{"compound": "InGaZnO4 (amorphous)", "system": "In atom (bonded to 5 O; 3.89 Å from the defect) at an O vacancy holding one H (charge -1; as H on metal; the missing O was bonded to 1 In, 2 Ga and 1 Zn; nearest metals Ga at 1.8 Å, Ga at 2.1 Å, In at 2.3 Å, Zn at 2.4 Å and In at 3.7 Å)", "method": "r2SCAN meta-GGA", "remark": "such values missed their lab check, which had only other elements; a learned potential made the glass; metals trap two of the electrons, and in HSE06 such forms are almost never as stable as charge +1", "¹¹⁵In quadrupolar coupling constant C_Q [MHz]": -306, "quadrupole asymmetry parameter η": 0.77}
{"compound": "amorphous In-Ga-Zn oxide (In:Ga:Zn = 3:1:2)", "system": "In atom (bonded to 6 O at 2.13 to 2.28 Å), defect-free, quenched sample 1", "method": "LAK on r²SCAN geometries", "remark": "such values missed their lab check, which had only other elements; a learned potential made the glass", "¹¹⁵In quadrupolar coupling constant C_Q [MHz]": 153}
{"compound": "amorphous In-Zn oxide (In:Zn = 1:3)", "system": "In atom (bonded to 5 O; to 6 O without the defect; 2.82 Å from the defect) at an O vacancy (charge 0; the missing O was bonded to 2 In and 2 Zn; nearest metals Zn at 1.6 Å, Zn at 1.8 Å, In at 1.9 Å, In at 2.8 Å and Zn at 2.9 Å)", "method": "r2SCAN meta-GGA", "remark": "such values missed their lab check, which had only other elements; a learned potential made the glass", "¹¹⁵In quadrupolar coupling constant C_Q [MHz]": -222, "quadrupole asymmetry parameter η": 0.62}
{"compound": "amorphous In-Ga-Zn-O (In:Ga:Zn = 2:1:2)", "system": "In atom (bonded to 5 O; 3.14 Å from the defect) at an O vacancy (charge +2; the missing O was bonded to 1 In and 3 Zn; nearest metals Zn at 1.8 Å, Zn at 2.7 Å, In at 3.1 Å, Zn at 3.5 Å and Ga at 3.6 Å)", "method": "r2SCAN meta-GGA", "remark": "such values missed their lab check, which had only other elements; a learned potential made the glass; includes a lasting rearrangement of the glass", "¹¹⁵In quadrupolar coupling constant C_Q [MHz]": -372, "quadrupole asymmetry parameter η": 0.67}
{"compound": "amorphous In-Ga-Zn-O (In:Ga:Zn = 4:1:1)", "system": "In atom (bonded to 5 O; 3.77 Å from the defect) at an O vacancy holding one H (charge -1; as H on metal; the missing O was bonded to 3 In and 1 Zn; nearest metals Zn at 1.6 Å, In at 2.1 Å, In at 2.2 Å, In at 3.6 Å and In at 3.7 Å)", "method": "r2SCAN meta-GGA", "remark": "such values missed their lab check, which had only other elements; a learned potential made the glass; it may ionize in a larger cell; metals trap two of the electrons, and in HSE06 such forms are almost never as stable as charge +1; includes a lasting rearrangement of the glass", "¹¹⁵In quadrupolar coupling constant C_Q [MHz]": 172, "quadrupole asymmetry parameter η": 0.31}
{"compound": "In2O3 (amorphous)", "system": "In atom (bonded to 5 O at 2.08 to 2.31 Å), non-defective cell, melt-quench realization 3", "method": "LAK on r²SCAN geometries", "remark": "such values missed their lab check, which had only other elements; a learned potential made the glass", "¹¹⁵In quadrupolar coupling constant C_Q [MHz]": -225}
{"compound": "amorphous In-Zn oxide (In:Zn = 5:1)", "system": "In atom (bonded to 5 O at 2.06 to 2.43 Å), defect-free, quenched sample 2", "method": "r²SCAN with semicore states", "remark": "such values missed their lab check, which had only other elements; a learned potential made the glass; the sign means little, as η is near 1", "¹¹⁵In quadrupolar coupling constant C_Q [MHz]": 297}
{"compound": "In-Zn-O in the amorphous phase (In:Zn at. ratio 1:1)", "system": "In atom (bonded to 5 O; to 6 O without the defect; 2.47 Å from the defect) at an O vacancy (charge +2; the missing O was bonded to 2 In and 2 Zn; nearest metals Zn at 2.3 Å, In at 2.5 Å, In at 2.7 Å, Zn at 3.1 Å and Zn at 3.2 Å)", "method": "r2SCAN meta-GGA", "remark": "such values missed their lab check, which had only other elements; a learned potential made the glass", "¹¹⁵In quadrupolar coupling constant C_Q [MHz]": -224, "quadrupole asymmetry parameter η": 0.15}